DFT results

The reaction O-H* + ZnEt2 → O-ZnEt* + C2H6 (ZnEt2 = diethylzinc) at a full inhibitor layer of (dimethylamino)trimethylsilane (bound by SiMe3(NMe2) + H* → SiC3H9* + C2H7N; 2.7 per nm²), less one molecule per cell, on a-Al2O3 with an OH site density of 7.2 sites/nm² (1.11 nm² cell) was studied in r2SCAN+rVV10 (remark: one patch of a glass that a learned potential made; the slab has a lower form), where its Bader charge of the reacting O atom at the transition state equals -1.57 e, its Bader charge of the reacting H atom at the transition state equals 0.45 e, its Bader charge of the reacting Zn atom at the transition state equals 0.96 e and its Bader charge of the reacting C atom at the transition state equals -0.40 e.

Within transition-state theory on optB88-vdW//r2SCAN+rVV10, the reaction TiI4 → TiI3* + I* at a full inhibitor layer of aniline (bound by aniline → C6H6N* + ½ H2; 5.4 per nm²) on Cu(111) (clean surface) (1.48 nm² cell, gas at 10 Pa) (remark: not checked against measurements; from a constrained structure, not a true saddle; its electronic state is in doubt; with estimated vibrations) is found to have a Arrhenius activation energy of the reaction from the adsorbed state (400 °C) of 4.23 eV, a log10 of the rate constant of the reaction from the adsorbed state in s⁻¹ (400 °C) of -18.5 and a log10 of the reaction probability per collision (400 °C) of -32.3.

Within transition-state theory on optB88-vdW//r2SCAN+rVV10, the reaction [C4H9S]* + GaMe3 → Me* + [C4H9S]GaMe2 (GaMe3 = trimethylgallium) at a full inhibitor layer of butanethiol (bound by BuSH → C4H9S* + ½ H2; 5.6 per nm²) on bare (100) face of TiN (1.78 nm² cell, gas at 10 Pa) (remark: not checked against measurements; from a constrained structure, not a true saddle; in the adsorbed product the ligand only bridges to the surface; the products lie above the transition state; the reference layer relaxed to a lower form; the top may be a constrained point on the way into the layer; with estimated vibrations) is found to have a log10 of the reverse rate constant in s⁻¹ (250 °C) of 9.8.

The reaction [C4H9S]* + HfCp2Me2 → Me* + [C4H9S]Hf(C5H5)2Me (HfCp2Me2 = bis(cyclopentadienyl)dimethylhafnium) at a full inhibitor layer of butanethiol (bound by BuSH → C4H9S* + ½ H2; 6.1 per nm²) on W(110) (clean surface) (1.48 nm² cell, gas at 10 Pa) was studied in transition-state theory on r2SCAN+rVV10 (remark: not checked against measurements; from a constrained structure, not a true saddle; with estimated vibrations), where its Arrhenius activation energy of the reaction from the adsorbed state (250 °C) equals 8.05 eV, its log10 of the prefactor of the reaction from the adsorbed state in s⁻¹ (250 °C) equals 10.0, its log10 of the rate constant of the reaction from the adsorbed state in s⁻¹ (250 °C) equals -67.6 and its log10 of the reaction probability per collision (250 °C) equals -82.2.

Within transition-state theory on rev-vdW-DF2//r2SCAN+rVV10, the reaction Ru(dmbd)(CO)3 → Ru(dmbd)(CO)2* + CO (Ru(dmbd)(CO)3 = tricarbonyl(2,3-dimethylbutadiene)ruthenium) on 2×1 reconstruction of Si(100) with one OH and one H coadsorbed on each dimer and OH at the same end of every dimer in a row (1.18 nm² cell, gas at 10 Pa) (remark: this method missed its lab check on sticking probabilities; with estimated vibrations) is found to have a log10 of the net rate per site in s⁻¹, ignoring competing reactions (150 °C) of -14.6, a log10 of the net rate per site in s⁻¹, ignoring competing reactions (250 °C) of -12.0, a log10 of the net rate per site in s⁻¹, ignoring competing reactions (350 °C) of -10.2 and a log10 of the net rate per site in s⁻¹, ignoring competing reactions (450 °C) of -8.9.

The reaction Cl* + Hf(NEtMe)4 → NEtMe* + HfCl(NEtMe)3 (Hf(NEtMe)4 = tetrakis(ethylmethylamido)hafnium) on α-cristobalite SiO2(101) slab terminated with chlorine at 4.9 atoms/nm² (1.63 nm² cell, gas at 10 Pa) was studied in transition-state theory on optB88-vdW//r2SCAN+rVV10 (remark: r2SCAN+rVV10 missed its lab check on sticking probabilities; a lower path may exist), where its log10 of the net rate per site in s⁻¹, ignoring competing reactions (150 °C) equals -5.2, its log10 of the net rate per site in s⁻¹, ignoring competing reactions (250 °C) equals -5.1, its log10 of the net rate per site in s⁻¹, ignoring competing reactions (350 °C) equals -5.0 and its log10 of the net rate per site in s⁻¹, ignoring competing reactions (450 °C) equals -4.9.

The reaction Hf(NMe2)4 → HfC8H24N4(H)* (in which the surface's O-H bond parts, with what it took from the surface in brackets; Hf(NMe2)4 = tetrakis(dimethylamido)hafnium) at a full inhibitor layer of CF3C2H4SH (bound by CF3C2H4SH + OH* → C3H4SF3* + H2O; 3.3 per nm²) on a-HfO2 with an OH site density of 6.7 sites/nm² (1.19 nm² cell, gas at 10 Pa) was studied in transition-state theory on HSE06-D3(BJ)//r2SCAN+rVV10 (remark: not checked against measurements; from a constrained structure, not a true saddle; one patch of a glass that a learned potential made; with estimated vibrations), where its Arrhenius activation energy of the reaction from the adsorbed state (250 °C) equals 0.41 eV, its log10 of the rate constant of the reaction from the adsorbed state in s⁻¹ (250 °C) equals 5.9, its log10 of the reverse rate constant in s⁻¹ (250 °C) equals 7.8 and its log10 of the forward rate per site in s⁻¹, ignoring the reverse reaction (250 °C) equals -2.3.

The reaction HfCp2Cl2 → Hf(C5H5)2Cl* + Cl* (HfCp2Cl2 = dichlorobis(cyclopentadienyl)hafnium) on Co(0001) (clean surface) (0.84 nm² cell) was studied in r2SCAN+rVV10 (remark: not checked against measurements), where its reaction energy (from the separated reactants to the adsorbed products, with the surface annealed) equals -2.00 eV.

Within rev-vdW-DF2//r2SCAN+rVV10, the reaction HfCp(NMe2)3 → C11H22HfN3* + H* (by C-H scission; HfCp(NMe2)3 = (cyclopentadienyl)tris(dimethylamido)hafnium) at a full inhibitor layer of butyltrihydroxysilane (bound by Si(nBu)(OH)3 → SiC4H11O3* + ½ H2; 5.1 per nm²) on Ru(0001) (clean surface) (1.57 nm² cell) (remark: not checked against measurements; from a constrained structure, not a true saddle) is found to have a transition-state energy (relative to the separated reactants) of 6.40 eV, an activation barrier (from the adsorbed state) of 7.04 eV and a shift of the transition-state energy by the inhibitor (inhibited less uninhibited surface, each at its best site) of 8.73 eV.

Within transition-state theory on HSE06-D3(BJ)//r2SCAN+rVV10, the reaction Ru(tmm)(CO)3 → C7H5O3Ru* + H* (by C-H scission, and then H2O leaves to the gas; Ru(tmm)(CO)3 = tricarbonyl(trimethylenemethane)ruthenium) at a full inhibitor layer of aniline (bound by aniline + OH* → C6H6N* + H2O; 3.6 per nm²), less one molecule per cell, on OH-terminated wz-CoO(0001), 5.7 bridge-bonded OH per nm², a model for cobalt's native oxide (1.40 nm² cell, gas at 10 Pa) (remark: not checked against measurements; an unconfirmed saddle; other bonds change too; with estimated vibrations) is found to have a log10 of the reverse rate constant in s⁻¹ (250 °C) of 12.0.

The initial uptake of trihydrido(trimethylamine)aluminium with no inhibitor on bare TiN(100) substrate compared with an amorphous Si3N4 substrate exposing 4.3 NH2 and 4.3 NH sites per nm² (precursor at 10 Pa) was studied in transition-state theory on rev-vdW-DF2//r2SCAN+rVV10 (no better than guessing on published processes) (remark: this method missed its lab check on sticking probabilities; first steps on ideal surfaces, not a film's selectivity; one patch of a glass that a learned potential made; the slab has a lower form; this approach missed its lab check on selectivity; uptake on TiN(100) may be too high), where its log10 of the uptake rate on TiN(100) over that on Si3N4 (150 °C) equals 0.0 and its log10 of the uptake rate on TiN(100) over that on Si3N4 (250 °C) equals -0.1.

The reaction Ru(EtCp)2 → C14H17Ru* + H* (by C-H scission; Ru(EtCp)2 = bis(ethylcyclopentadienyl)ruthenium) at a full inhibitor layer of pyridine (bound by pyridine → C5H4N* + H*; 2.0 per nm²), less one molecule per cell, on amorphous MoO3, OH coverage 4.1 nm⁻² (native MoOx model) (1.46 nm² cell) was studied in r2SCAN+rVV10 (remark: not checked against measurements; one patch of a glass that a learned potential made), where its reaction energy (from the separated reactants to the adsorbed products) equals 0.47 eV.

Within HSE06-D3(BJ)//r2SCAN+rVV10, the reaction N-H* + RuCp2 → N-Ru(C5H5)* + CpH (RuCp2 = bis(cyclopentadienyl)ruthenium) on β-Si3N4(0001) with 6.0 Si-H and 6.0 NH per nm² (1.50 nm² cell) (remark: not checked against measurements; other bonds change too) is found to have a reaction energy (from the separated reactants to the separated products) of 1.66 eV.